First-principles data

Crystal; Case; Theory; Remark; Result
AlCl3 + PH3 → Al(PH2)Cl2 + HCl (gas-phase protonolysis); -; transition-state theory with Eckart tunneling on ωB97M-V//ωB97X-D3(BJ); this method missed its lab check on rates; "log10 of the bimolecular rate constant in cm³/(molecule·s) at 100 °C (high-pressure limit) -26.8; log10 of the bimolecular rate constant in cm³/(molecule·s) at 200 °C (high-pressure limit) -23.9; log10 of the bimolecular rate constant in cm³/(molecule·s) at 300 °C (high-pressure limit) -21.9; log10 of the bimolecular rate constant in cm³/(molecule·s) at 400 °C (high-pressure limit) -20.5"
MFM capacitor at V = 0 (film: Pca21 Hf0.5Zr0.5O2 (111), both electrodes: Ru (0001)); 6 cation planes thick, ordered alloy, hcp Ru strained to fit the film, abrupt single-domain model, polarization counted from cubic fluorite, with Sn in place of all the outermost cations at its top interface, at the bottom electrode; r2SCAN+rVV10; "this method missed its lab check; includes any change in the interface's bonding"; "n-type SBH difference between polarization states (away from minus toward the electrode) -0.28 eV; effective screening length λ_eff -0.040 angstrom"
amorphous oxide with a metal composition of In:Ga:Zn = 1:4:1; "In atom (bonded to 6 O; 2.81 Å from the defect) at interstitial H (charge +1; as a hydroxyl; nearest metals Ga at 2.4 Å, Zn at 2.5 Å, In at 2.6 Å, In at 2.8 Å and Zn at 3.4 Å)"; LAK on r2SCAN geometries; "such values missed their lab check, which had only other elements; a learned potential made the glass; the sign means little, as η is near 1"; ¹¹⁵In C_Q -159 MHz
OH-covered m-ZrO2(001) with 7.5 nm⁻² bridge-bonded OH, after one-for-one Br-for-OH exchange of 3.7 OH nm⁻²; reaction OH(surface) + HBr(g) → Br(surface) + H2O(g), 1.07 nm² surface cell; rev-vdW-DF2//r2SCAN+rVV10; not checked against measurements; "avg. reaction energy, zero to current coverage 0.00 eV; incremental reaction energy, averaged from 1.9 per nm² up to this coverage 0.02 eV"